Benchmark for MnNb3S6 (P6322)

Resistivity at 300 K: calculated: PBEsol 88 μΩ cm | experiment: 150 μΩ cm (298 K, layered crystal)
Lattice constant a: calculated: r²SCAN 5.823 Å | experiment: 5.782 Å (ordered 2s-NbS2 superstructure, X-ray powder diffraction)
Band gap: calculated: r²SCAN 0.00 eV; r2SCAN+rVV10 0.00 eV; HSE06 0.00 eV; PBE 0.00 eV | experiment: 0 eV (metallic, no gap)